Simulation summary

zircon-type BiVO$_4$, (100) plane strained biaxially by +1.6% / DFT-HSE06 / calculated E$_g$^dir: 3.946 eV / strain energy: 5.926 meV/atom / avg. in-plane stress (+ = tension): 3.900 GPa
ordered Al$_{0.5}$Ga$_{0.5}$N (P3m1, trigonal) / DFT-PBEsol / calculated E$_g$^dir: 2.839 eV
body-centered tetragonal In, +3% strain applied along the [001] axis / PBEsol+D3 (remark: doubtful: the k-mesh, or the interpolation on it, may be too coarse) / strain energy: 2.988 meV/atom / uniaxial stress σ (positive in tension): 1.245 GPa
SrIr3Ga2 (P6/mmm) / DFT (LDA) (remark: doubtful) / density of states N(E) averaged over approximately E$_F$ ± 0.2 eV: 0.535 states/eV per atom
Ba2PtNiS6 (Fm-3m) / DFT-r2SCAN / Voigt-Reuss-Hill Poisson ratio ν$_{VRH}$: 0.417 / longitudinal wave velocity of the polycrystalline aggregate: 4.154 km/s / transverse wave speed c$_T$ in a polycrystalline solid: 1.569 km/s / Debye temperature derived from elastic moduli: 191.1 K
NbNi$_2$ (Fd-3m, cubic) / DFT (LDA) / volume: 12.2 Å³ per atom
SrPbSCl$_2$ (P2/m, monoclinic) / DFT-HSE06 (remark: doubtful: it includes the strain energy of another functional's geometry) / enthalpy of formation: -1.70 eV/atom
Nb$_3$P$_4$ (Immm, orthorhombic) / DFT-HSE06 / lowest q = 0 optical phonon frequency ν$_{opt}$ (minus sign if imaginary): -209.1 1/cm
Al$_5$GaP$_5$As (P1, triclinic) / DFT-HSE06 / volume: 20.9 Å³ per atom
C$_{10}$H$_8$ClP$_3$ (P-1, triclinic) / DFT (LDA) / harmonic average of the effective mass of holes over crystal directions: 1.883 m₀
Pb$_2$CGe (R3m, rhombohedral), -0.75% strain applied along the [0001] axis / DFT-PBEsol / volume: 24.5 Å³ per atom
Pb$_3$CdSnTe$_5$ (R3m, rhombohedral), (0001) plane strained biaxially by +0.8% / DFT-r2SCAN / volume: 33.2 Å³ per atom